DFT results

compound & symmetry & method & result \\
\hline
La4AgSiN & Cmcm & r²SCAN & shear modulus μ 25.2 GPa; tensile modulus 66.7 GPa; Poisson ratio (ν) 0.32; ρ_calc 6.02 g/cm3; B 63.4 GPa; AU 0.91 \\
Ag7Al & P4/mmm, No. 123 & r²SCAN & E_f -0.01 eV atom⁻¹ \\
Ba3Pt2Sb3 & Cmcm, No. 63 & r²SCAN+rVV10 & ⟨q_Bader⟩(Ba) 1.30 e; ⟨q_Bader⟩(Pt) -1.11 e; ⟨q_Bader⟩(Sb) -0.56 e \\
Au2In3 & P63/mmc & r²SCAN & V/N 23.2 A^3/atom \\